Computed values

Within r2SCAN meta-GGA, orthorhombic Au1 Rb1 Se1 [Cmcm, orthorhombic] (biaxially strained by +2.4% in the (100) plane, cell otherwise fixed) is found to have a hole mass (harmonic mean over directions) of 0.821 m_e.
monoclinic C1 O8 Si1 Sn2 [C2, monoclinic] was studied in mBJ (remark: doubtful), where its hole mass (harmonic mean over directions) equals 8.617 m_e.
orthorhombic C1 O8 Si3 [Cmmm, orthorhombic] was studied in WC, where its hole mass (harmonic mean over directions) equals 1.449 m_e.
orthorhombic Hf1 O3 Sr1 [Imma, orthorhombic] was studied in AM05 (remark: doubtful), where its hole mass (harmonic mean over directions) equals 2.157 m_e.
Within mBJ, rock-salt LiCl [Fm-3m] (remark: doubtful) is found to have a hole mass (harmonic mean over directions) of 1.429 m_e.
cubic Lu2 O7 Si2 [Fd-3m, cubic] ([110] axis strained uniaxially by +0.5%) was studied in MS2 (remark: doubtful), where its hole mass (harmonic mean over directions) equals 1.329 m_e.
AlInGa2O6 [Cm] was studied in DFT (PBE) (remark: doubtful), where its hole mass (harmonic mean over directions) equals 1.786 m_e.
SnSi6C7 [R3m] (+3% uniaxial strain along [11-20]) was studied in GFN1-xTB (tight binding), where its hole mass (harmonic mean over directions) equals 1.760 m_e.
tetragonal Ba2 Br5 Cs1 [I4/mcm, tetragonal] was studied in r2SCAN meta-GGA (remark: doubtful), where its hole mass (harmonic mean over directions) equals 2.696 m_e.
Within rSCAN, hexagonal Al1 B1 N2 [P-6m2, hexagonal] is found to have a hole mass (harmonic mean over directions) of 1.057 m_e.
monoclinic Mg5 O6 Zn1 [P2/m, monoclinic] was studied in MS2, where its hole mass (harmonic mean over directions) equals 1.237 m_e.
Within DFT (PBEsol), InB2N3 [P3m1] (-3.6% uniaxial strain along [0001]) is found to have a hole mass (harmonic mean over directions) of 1.081 m_e.
A sheet of Re1 Te4 V1 was studied in DFT (PBE), where its hole mass (harmonic mean over directions) equals 1.153 m_e.
rhombohedral In1 Sb1 Se2 Te1 [R3m, rhombohedral] was studied in r2SCAN meta-GGA (remark: doubtful: the gap is so narrow that the bands may be inverted), where its hole mass (harmonic mean over directions) equals 0.273 m_e.
rhombohedral Bi1 Li6 Sb1 [R-3m, rhombohedral] was studied in DFT (PBE), where its hole mass (harmonic mean over directions) equals 0.218 m_e, its shear modulus (Hill average) equals 24.34 GPa, its Young's modulus (Hill average) equals 57.64 GPa, its elastic constant C11 equals 78.72 GPa and its elastic constant C12 equals 12.24 GPa.
Within TPSS, rhombohedral Ag2 Nb1 O6 Ta1 [R3, rhombohedral] ((0001) biaxial strain, ε = +1.2%) is found to have a hole mass (harmonic mean over directions) of 2.014 m_e.